When Hf on Al's site next to Zr on Al's site in wurtzite AlN (space group P63mc) (charge -1, spin 1/2, about Cs symmetry, nucleus: Al with 4 N at 1.88 to 1.90 Å, 5.41 Å from the atom with the most spin, mean of 2 alike) is calculated with DD-PBE0 on HSE06 geometries, the quadrupole coupling eQVzz/h of ²⁷Al is 1.81 MHz and the net spin on the atom (in its Voronoi cell) is 0.002 electrons.